First-principles data

crystal & space group & functional & reflectance at 450 nm [%] & reflectance at 550 nm [%] & reflectance at 633 nm [%] & reflectance at 650 nm [%] \\
\hline
GaCu3Y2 & Fmmm, no. 69 & DFT (r2SCAN) & 41 & 70 & 75 & 76 \\
Pt8LaCaB2 & P6/mmm, no. 191 & DFT (r2SCAN) & 55 & 57 & 61 & 61 \\
Hf6PtAl2 & P-62m & DFT (r2SCAN) & 53 & 50 & 49 & 49 \\
GaZnCuSr & R3m, no. 160 & DFT (r2SCAN) & 46 & 45 & 53 & 56 \\
Bi2Ba6ON & Fm-3m, no. 225 & r2SCAN+rVV10 & 33 & 32 & 28 & 27 \\
GaNiNb4 & P4/mcc, no. 124 & DFT (r2SCAN) & 52 & 57 & 61 & 62 \\
Au2NbZrGe4 & P4mm, no. 99 & DFT (r2SCAN) & 55 & 59 & 60 & 60 \\
BiSn4Mg8 & Pm-3m, no. 221 & DFT (r2SCAN) & 65 & 53 & 50 & 50 \\
SnAg2YS4 & P2/m, no. 10 & DFT (r2SCAN) & 26 & 29 & 33 & 32 \\
Ti4GeSiC2 & P-6m2 & DFT (r2SCAN) & 47 & 47 & 48 & 48 \\
MgPtAl2 & Cmcm & DFT (r2SCAN) & 48 & 53 & 66 & 68 \\
PdNi2Ti & P4/mmm, no. 123 & DFT (r2SCAN) & 67 & 66 & 66 & 68 \\
Ag3NiSc4 & P4/mmm, no. 123 & DFT (r2SCAN) & 36 & 34 & 42 & 45 \\
Ca3LaGa4 & P4/mmm & DFT (r2SCAN) & 63 & 61 & 61 & 62 \\
Zn2Ag2Ca3Sb4 & P-3m1, no. 164 & r2SCAN+rVV10 & 53 & 52 & 45 & 44 \\
Sn8Au2Pd3 & Cmmm, no. 65 & DFT (r2SCAN) & 57 & 69 & 75 & 76 \\